Calculated properties

Q: What does PBEsol give for Al4NbZr [F-43m]?
A: The density of states within about 0.4 eV of the Fermi level is 0.424 states/eV per atom.

Task: estimate the AM05 result for AgTa3 [Pm-3n].
Answer: density of states within about 0.4 eV of the Fermi level 1.159 states/eV per atom

Task: estimate the HSE06 result for a neutral Ar interstitial in Ba4Cu3O6Se [Im-3m] (28-atom cell).
Answer: density of states within about 0.4 eV of the Fermi level 0.108 states/eV per atom

Q: What does r2SCAN+D3(BJ) give for Lu substituting for Ti in 1T-TiSe2 [P-3m1] (5.56% Lu)?
A: The density of states within about 0.4 eV of the Fermi level is 0.236 states/eV per atom.

Task: estimate the vdW-DF-C09 result for Cu_Ni in Ni2CaO5 [Pmmn] (substitution level 1/8).
Answer: density of states within about 0.4 eV of the Fermi level 0.522 states/eV per atom, spin polarisation near the Fermi level -14.16 %, net spin moment of the cell 5.347 μB and largest spin moment on one atom 0.620 μB

Q: What does PBEsol give for FeCo5Al6 [Cmmm]?
A: The density of states within about 0.4 eV of the Fermi level is 0.433 states/eV per atom, the shear modulus (Hill average) is 135.4 GPa, the Young's modulus (Hill average) is 329.8 GPa, the Poisson's ratio (Hill average) is 0.218, the longitudinal speed of sound in a polycrystal is 7.721 km/s and the transverse speed of sound in a polycrystal is 4.637 km/s.

Task: estimate the PBEsol result for Ga substituting for Ge in Hf3Ti2Ge3 [P63/mcm] (1 in 12).
Answer: density of states within about 0.4 eV of the Fermi level 0.555 states/eV per atom

Q: What does HSE06 give for Sc_Ga^× (site 1 of 2) in Ga3AuSc4 [P4/mmm] (32-atom supercell)?
A: The density of states within about 0.4 eV of the Fermi level is 0.554 states/eV per atom.

Q: What does rev-vdW-DF2 give for Na_Zr in WC-type zirconium monotelluride (substitution level 1/18)?
A: The density of states within about 0.4 eV of the Fermi level is 0.469 states/eV per atom.

Task: estimate the PBEsol result for Al_Pt in Pt2YGe [P6_3/mmc] (substitution level 1/16).
Answer: density of states within about 0.4 eV of the Fermi level 0.395 states/eV per atom

Task: estimate the PBEsol result for a neutral N vacancy (5-fold site) in Hf4N5 [I4/m] (36-atom cell).
Answer: density of states within about 0.4 eV of the Fermi level 0.209 states/eV per atom

Task: estimate the PBEsol result for Ta3Hf [P4/mmm].
Answer: density of states within about 0.4 eV of the Fermi level 1.455 states/eV per atom, shear modulus (Hill average) 54.47 GPa, Young's modulus (Hill average) 148.2 GPa, energy of mixing from Ta and Hf in the Im-3m structure 65.50 meV/atom, Poisson's ratio (Hill average) 0.360 and longitudinal speed of sound in a polycrystal 3.913 km/s

Task: estimate the PBEsol result for V_Ti^× in TiHf2Si2 [P4/mbm] (30-atom supercell).
Answer: density of states within about 0.4 eV of the Fermi level 0.732 states/eV per atom

Task: estimate the WC result for Al_Cu^× (site 1 of 2) in AlCu6Mg [P-6m2] (24-atom supercell) (remark: doubtful).
Answer: density of states within about 0.4 eV of the Fermi level 0.319 states/eV per atom

Task: estimate the PBEsol result for a neutral Cu vacancy in LaNi4Cu [P-6m2] (36-atom cell).
Answer: density of states within about 0.4 eV of the Fermi level 1.037 states/eV per atom, spin polarisation near the Fermi level -15.10 % and largest spin moment on one atom 0.171 μB

Task: estimate the OFR2 result for ruthenium trioxide (RuO3) [P6_322].
Answer: density of states within about 0.4 eV of the Fermi level 0.451 states/eV per atom

Q: What does r2SCAN+SOC give for Br_Cl (1-fold site) in potassium hexachloroniobate(IV) (K2NbCl6) [P4/mnc] (substitution level 1/24)?
A: The density of states within about 0.4 eV of the Fermi level is 0.783 states/eV per atom.

Q: What does SCAN give for Zr substituting for Al in A15 Mo3Al [Pm-3n] (1 in 8)?
A: The density of states within about 0.4 eV of the Fermi level is 0.469 states/eV per atom.

Task: estimate the r2SCAN result for Si_P (site 1 of 3) in In7N3P3As [Cm] (substitution level 1/6).
Answer: density of states within about 0.4 eV of the Fermi level 0.090 states/eV per atom

Task: estimate the PBEsol result for v_C^× in V2LaSi2C [P4/mmm] (24-atom supercell).
Answer: density of states within about 0.4 eV of the Fermi level 0.745 states/eV per atom

Q: What does r2SCAN give for V_Pt^× in AgPdPtMg [Pmmm] (32-atom supercell)?
A: The density of states within about 0.4 eV of the Fermi level is 0.349 states/eV per atom.

Task: estimate the HSEsol result for a neutral H interstitial in MgHfRhGa [F-43m] (32-atom cell).
Answer: density of states within about 0.4 eV of the Fermi level 0.343 states/eV per atom

Task: estimate the SCAN+rVV10 result for dinickel germanide (Ni2Ge) [P-62m].
Answer: density of states within about 0.4 eV of the Fermi level 0.453 states/eV per atom

Q: What does HSE06 give for Os_Fe in Au2Pd5Fe [I4/mmm] (substitution level 1/4)?
A: The density of states within about 0.4 eV of the Fermi level is 0.480 states/eV per atom, the spin polarisation near the Fermi level is 1.56 %, the net spin moment of the cell is 0.847 μB and the largest spin moment on one atom is 3.909 μB.

Q: What does AM05 give for Cu3SbS4 [P-43m]?
A: The density of states within about 0.4 eV of the Fermi level is 0.351 states/eV per atom.

Task: estimate the HSE06 result for a neutral Cu vacancy in Cu3Al [P63/mmc] (24-atom cell) (remark: doubtful).
Answer: density of states within about 0.4 eV of the Fermi level 0.258 states/eV per atom

Task: estimate the BEEF-vdW result for O_i^× in CuGe2P3 [Imm2] (30-atom supercell).
Answer: density of states within about 0.4 eV of the Fermi level 0.097 states/eV per atom

Task: estimate the HSE06 result for Zn substituting for Al (site 4 of 7) in WAl4 [Cm] (1 in 24).
Answer: density of states within about 0.4 eV of the Fermi level 0.270 states/eV per atom

Task: estimate the LDA result for Ti_Hf in Al5IrHf [P4/mmm] (substitution level 1/4).
Answer: density of states within about 0.4 eV of the Fermi level 0.371 states/eV per atom

Q: What does HSE06 give for Ag2K3F7 [Ccce]?
A: The density of states within about 0.4 eV of the Fermi level is 0.197 states/eV per atom.

Q: What does HSE03 give for Zr_Ta in L21 AlCo2Ta (substitution level 1/8)?
A: The density of states within about 0.4 eV of the Fermi level is 0.317 states/eV per atom, the spin polarisation near the Fermi level is 17.50 %, the net spin moment of the cell is 15.34 μB and the largest spin moment on one atom is 1.360 μB.

Q: What does MS-B86bl give for Cu2Ta3 [I4/mmm]?
A: The density of states within about 0.4 eV of the Fermi level is 0.555 states/eV per atom.